We ran LDA on cubic Mg$_3$HgSe$_4$ in P$\bar{4}$3m, no. 215 (remark: doubtful: it includes the strain energy of another functional's geometry) and found that its ΔE$_{mix}$ vs. F$\bar{4}$3m MgSe and F$\bar{4}$3m HgSe is 7.058 meV per atom.